DFT results

CdAt2 (R-3m, #166); r²SCAN+rVV10; electron DOS effective mass 0.44 m_0; conduction-band effective DOS at 300 K 7.3e+18 cm⁻³; energy separation to the next conduction band 2.26 eV; hole mass 0.87 m_0; m*_DOS,h 5.6 m_0; valence-band effective DOS at 300 K 3.3e+20 cm⁻³
Ag2CdGeS4 (Pmn21); r2SCAN; electron DOS effective mass 0.17 m_0; conduction-band effective DOS at 300 K 1.8e+18 cm⁻³; energy separation to the next conduction band 1.11 eV; hole mass 0.91 m_0; m*_DOS,h 1.3 m_0; valence-band effective DOS at 300 K 3.7e+19 cm⁻³
Rb3Sr2NpSe6 (C2/m, #12); r²SCAN+rVV10; electron DOS effective mass 5.3 m_0; conduction-band effective DOS at 300 K 3e+20 cm⁻³; ΔE to next CB (same spin) 0.01 eV; hole mass 5.7 m_0; m*_DOS,h 7.7 m_0; valence-band effective DOS at 300 K 5.4e+20 cm⁻³
Sr2AcPaP4 (P2/m, #10); r²SCAN+rVV10; electron DOS effective mass 0.56 m_0; conduction-band effective DOS at 300 K 1e+19 cm⁻³; energy separation to the next conduction band 0.09 eV; hole mass 0.52 m_0; m*_DOS,h 0.56 m_0; valence-band effective DOS at 300 K 1e+19 cm⁻³
C16H15ClN2O2S (P-1, #2); r²SCAN+rVV10; electron DOS effective mass 9.1 m_0; conduction-band effective DOS at 300 K 6.9e+20 cm⁻³; energy separation to the next conduction band 0.18 eV; hole mass 29 m_0; m*_DOS,h 17 m_0; valence-band effective DOS at 300 K 1.7e+21 cm⁻³
AgNi(SO4)2 (P-1); r²SCAN+U; electron DOS effective mass 10 m_0; conduction-band effective DOS at 300 K 7.9e+20 cm⁻³; ΔE to next CB (same spin) 0.00 eV; hole mass 16 m_0; m*_DOS,h 12 m_0; valence-band effective DOS at 300 K 1.1e+21 cm⁻³
Sr2CaBN3 (P4/mmm, #123); r2SCAN; electron DOS effective mass 0.36 m_0; conduction-band effective DOS at 300 K 5.4e+18 cm⁻³; energy separation to the next conduction band 0.42 eV; hole mass 0.86 m_0; m*_DOS,h 2.9 m_0; valence-band effective DOS at 300 K 1.3e+20 cm⁻³
Ca3SbP (Pmmn); r²SCAN+rVV10; electron DOS effective mass 0.52 m_0; conduction-band effective DOS at 300 K 9.3e+18 cm⁻³; energy separation to the next conduction band 0.76 eV; hole mass 0.73 m_0; m*_DOS,h 1.2 m_0; valence-band effective DOS at 300 K 3.4e+19 cm⁻³
TlVF4 (P2_1/m, #11); r²SCAN+U; electron DOS effective mass 27 m_0; conduction-band effective DOS at 300 K 3.5e+21 cm⁻³; ΔE to next CB (same spin) 0.00 eV; hole mass 33 m_0; m*_DOS,h 21 m_0; valence-band effective DOS at 300 K 2.3e+21 cm⁻³
BaPbF6 (R-3m, #166); r2SCAN; electron DOS effective mass 0.74 m_0; conduction-band effective DOS at 300 K 1.6e+19 cm⁻³; hole mass 3.4 m_0; m*_DOS,h 4.3 m_0; valence-band effective DOS at 300 K 2.2e+20 cm⁻³; splitting of the top two valence bands 0.17 eV
CaTbCuSe3 (Cmcm, #63); r2SCAN; electron DOS effective mass 0.89 m_0; conduction-band effective DOS at 300 K 2.1e+19 cm⁻³; energy separation to the next conduction band 0.32 eV; hole mass 0.89 m_0; m*_DOS,h 1.1 m_0; valence-band effective DOS at 300 K 2.9e+19 cm⁻³
BeBrCl (Ima2, #46); r²SCAN+rVV10; electron DOS effective mass 0.62 m_0; conduction-band effective DOS at 300 K 1.2e+19 cm⁻³; energy separation to the next conduction band 0.09 eV; hole mass 5.0 m_0; m*_DOS,h 7.7 m_0; valence-band effective DOS at 300 K 5.3e+20 cm⁻³
CsLiMgS2 (I-4m2, #119); r²SCAN+rVV10; electron DOS effective mass 0.46 m_0; conduction-band effective DOS at 300 K 7.9e+18 cm⁻³; energy separation to the next conduction band 0.65 eV; hole mass 2.1 m_0; m*_DOS,h 4.9 m_0; valence-band effective DOS at 300 K 2.7e+20 cm⁻³
Sr5Si2P6 (Pbam); r²SCAN+rVV10; electron DOS effective mass 0.38 m_0; conduction-band effective DOS at 300 K 5.8e+18 cm⁻³; energy separation to the next conduction band 0.21 eV; hole mass 0.62 m_0; m*_DOS,h 2.6 m_0; valence-band effective DOS at 300 K 1.1e+20 cm⁻³
Cs2Ag2ZrTe4 (C222); r²SCAN+rVV10; electron DOS effective mass 0.62 m_0; conduction-band effective DOS at 300 K 1.2e+19 cm⁻³; energy separation to the next conduction band 0.52 eV; hole mass 0.82 m_0; m*_DOS,h 0.86 m_0; valence-band effective DOS at 300 K 2e+19 cm⁻³
Na2Mn3Br8 (R-3m, #166); r²SCAN+U+rVV10; electron DOS effective mass 7.1 m_0; conduction-band effective DOS at 300 K 4.7e+20 cm⁻³; ΔE to next CB (same spin) 0.00 eV; hole mass 2.6 m_0; m*_DOS,h 7.2 m_0; valence-band effective DOS at 300 K 4.8e+20 cm⁻³